Simulation summary

Sr2AgGa3Ge4 [P-4m2], neutral gallium interstitial, supercell of 30 atoms
functional: HSE
density of states within about 0.4 eV of the Fermi level: 0.234 states/eV per atom

V3CrSe8 [R-3m], two-dimensional structure, layer count 1
functional: vdW-DF-C09
density of states within about 0.2 eV of the Fermi level: 0.685 states/eV per atom
spin polarisation near the Fermi level: 53.65 %
largest spin moment on one atom: 2.635 μB